Hartree-Fock predicts that the Zr_Bi defect in tetragonal scheelite VBiO₄ in I4₁/a, No. 88 (1 in every 4 substituted) has a net spin moment of the cell of 1 μB and a largest spin moment on one atom of 0.998 μB. DFT-PBEsol predicts that the Bi_Ti defect in K₂HTiF₇ in P2₁/m, No. 11 (1 in every 4 substituted) has a net spin moment of the cell of 1 μB and a largest spin moment on one atom of 0.162 μB. DFT-r2SCAN predicts that the S_O defect (next to 1 Mg and 2 Ni) in Ni₃Mg₂O₈ in C2/m, No. 12 (1 in every 16 substituted) (remark: doubtful) has a net spin moment of the cell of 0.000 μB. DFT (LDA) predicts that the Fe_Mo defect in molybdite (MoO₃) (25% Fe substitution) has a net spin moment of the cell of 2 μB and a largest spin moment on one atom of 1.330 μB. DFT-PBEsol predicts that the Ag_Al defect (4-fold site) in Al₂Ca₂O₅ in Ima2, No. 46 (1 in every 8 substituted) (remark: doubtful) has a net spin moment of the cell of 0.193 μB and a largest spin moment on one atom of 0.030 μB. DFT (LDA) gives the Cr_Cu defect (site 2 of 2) in kesterite ZnCu₂GeTe₄ (1 in every 8 substituted) (remark: doubtful: the moment doesn't fit the electron count, so bands are partly filled on this k-mesh) a net spin moment of the cell of 4.629 μB and a largest spin moment on one atom of 4.277 μB. OFR2 gives Co substituting for Zn in ilmenite-type ZnTiO3 in R-3 (1 in 8) a net spin moment of the cell of 3 μB and a largest spin moment on one atom of 2.572 μB. DFT-r2SCAN predicts that the Si_N defect (next to 1 Al, 2 Ga and 1 In) in AlGaInN₃ in Cc, No. 9 (16.7% Si substitution) (remark: doubtful: the moment doesn't fit the electron count, so bands are partly filled on this k-mesh) has a net spin moment of the cell of 0.648 μB and a largest spin moment on one atom of 0.179 μB. SOGGA gives the Mn_Sn defect in stannite-type SnZnAg₂S₄ (1 in every 4 substituted) a net spin moment of the cell of 3.001 μB and a largest spin moment on one atom of 3.036 μB. DFT-r2SCAN gives the Sb_Te defect (next to 1 Pt and 2 V) in a sheet of V₂PtTe₆ (1 in every 18 substituted) (remark: doubtful) a net spin moment of the cell of 8.895 μB. DFT-PBEsol gives the Au_Pt defect in AlPtCoTi in R3m, No. 160 (1 in every 8 substituted) (remark: doubtful) a net spin moment of the cell of 0.026 μB and a largest spin moment on one atom of 1.196 μB. DFT-PBEsol predicts that the Hf_Y defect in ZnYCsTe₃ in Cmcm, No. 63 (1 in every 6 substituted) (remark: doubtful) has a net spin moment of the cell of 0.500 μB and a largest spin moment on one atom of 0.216 μB. DFT-PBEsol predicts that Zn2Si33C35 in P1 (middle pair) (remark: doubtful) has a net spin moment of the cell of 0.242 μB, a largest spin moment on one atom of 0.031 μB and an interaction energy of the pair (negative for attraction) of -0.173 eV. DFT-r2SCAN gives Ta substituting for In in chalcopyrite CuInSe2 in I-42d (1 in 8) a net spin moment of the cell of 1.926 μB and a largest spin moment on one atom of 1.091 μB. OFR2 predicts that the Ru_Zr defect in monoclinic ZrO₂ (25% Ru substitution) has a net spin moment of the cell of 2 μB and a largest spin moment on one atom of 1.441 μB. vdW-DF-cx predicts that the Va_Zr⁰ defect in ZrCuCsSe₃ in Cmcm, No. 63 (36 atoms per supercell) (remark: doubtful: the moment doesn't fit the electron count, so bands are partly filled on this k-mesh) has a net spin moment of the cell of 0.663 μB and a largest spin moment on one atom of 0.057 μB. r2SCAN+D3(BJ) gives BiIn₈As₉ in R3m, No. 160 (dopants far apart) (remark: doubtful) a net spin moment of the cell of 0.250 μB and a largest spin moment on one atom of 0.023 μB. DFT-HSE06 gives the C_N defect (next to 3 In and 3 Sc) in ordered Sc₀.₅In₀.₅N in C2/c, No. 15 (1 in every 16 substituted) (remark: doubtful) a net spin moment of the cell of 1 μB. DFT-PBEsol predicts that Cu substituting for Cd (site 1 of 2) in Mg5Cd3S8 in P-4 (1 in 6) has a net spin moment of the cell of 1 μB and a largest spin moment on one atom of 0.366 μB. HLE16 predicts that the Va_O⁰ defect (site 3 of 4) in FePO₄ in P1̄, No. 2 (36 atoms per supercell) has a net spin moment of the cell of 0.002 μB and a largest spin moment on one atom of 4.025 μB. DFT-r2SCAN predicts that the Nb_Bi defect in rhombohedral TaBiBa₂O₆ (1 in every 4 substituted) has a net spin moment of the cell of 2 μB. DFT-PBEsol predicts that the Te_Bi defect (site 1 of 2) in Bi₂ScNaO₆ in R3, No. 146 (25% Te substitution) (remark: doubtful) has a net spin moment of the cell of 0.996 μB and a largest spin moment on one atom of 0.144 μB. mTASK gives the Ge_Nb defect in M-fergusonite NbLuO₄ (1 in every 4 substituted) a net spin moment of the cell of 1 μB and a largest spin moment on one atom of 0.215 μB. BLYP predicts that the Baᵢ⁰ defect in CaSrBa₂Se₄ in P2/m, No. 10 (32 atoms per supercell) (remark: doubtful: a missing or small moment may come from starting with too little spin, or none) has a net spin moment of the cell of 0.000 μB and a largest spin moment on one atom of 0.000 μB. WC predicts that a neutral Cl vacancy in CsClF2 in R-3m (32-atom cell) has a net spin moment of the cell of 1 μB and a largest spin moment on one atom of 0.214 μB. DFT-PBEsol gives As substituting for Se in Zn2OSe in I-42d (1 in 8) (remark: doubtful: the moment doesn't fit the electron count, so bands are partly filled on this k-mesh) a net spin moment of the cell of 0.853 μB and a largest spin moment on one atom of 0.198 μB. SCAN+rVV10 predicts that the Va_Ga⁰ defect (site 2 of 4) in Ga₄InAsSb₄ in Cm, No. 8 (30 atoms per supercell) (remark: doubtful) has a net spin moment of the cell of 0.250 μB and a largest spin moment on one atom of 0.029 μB. DFT (LDA) predicts that Ta substituting for Mg in rock-salt MgSe in Fm-3m (1 in 27) (remark: doubtful: the moment doesn't fit the electron count, so bands are partly filled on this k-mesh) has a net spin moment of the cell of 2.6 μB and a largest spin moment on one atom of 1.424 μB. B3PW91 predicts that the Pb_In defect in Al₅InSb₆ in P3m1, No. 156 (1 in every 4 substituted) (remark: doubtful) has a net spin moment of the cell of 0.500 μB and a largest spin moment on one atom of 0.105 μB. DFT-r2SCAN predicts that the Mg_In defect in Al₄InAsSb₄ in R3m, No. 160 (1 in every 4 substituted) (remark: doubtful: the moment doesn't fit the electron count, so bands are partly filled on this k-mesh) has a net spin moment of the cell of 0.556 μB and a largest spin moment on one atom of 0.072 μB. DFT-r2SCAN gives a neutral V-on-Ta antisite in VTaO4 in P2/c (24-atom cell) a net spin moment of the cell of 8 μB and a largest spin moment on one atom of 1.572 μB. DD-r2SCANH gives the Mn_Cd defect (next to 3 S and 3 Se) in Cd₄PbS₃Se₂ in C2/m, No. 12 (1 in every 12 substituted) a net spin moment of the cell of 5 μB and a largest spin moment on one atom of 4.595 μB.